Calculated properties

GeTe, sheet by HSE06 hybrid DFT => calculated smallest direct gap 0.985 eV
graphite (carbon) (No. 194), under biaxial strain of +1% in the (0001) plane by HSE06 hybrid DFT => calculated band gap 0.00 eV; vs observed: unstrained C (graphite, P63/mmc): band gap 0.0 eV (0 K)
intermetallic Pt₃NiAl₄ (No. 146), under biaxial strain of +1.2% in the (0001) plane by EAM (force field) => energy difference ΔE with respect to the unstrained lattice 1.480 meV/atom, mean in-plane stress (negative in compression) 1.388 GPa
CuAu-ordered GaP₀.₅As₀.₅ (No. 115) by GW (G0W0 from LDA) => calculated smallest direct gap 1.603 eV; vs observed: GaP0.5As0.5 (alloy, F-43m): smallest direct gap 2.04 eV (polycrystal, 1e+17 carriers per cm³, 300 K, electroreflectance)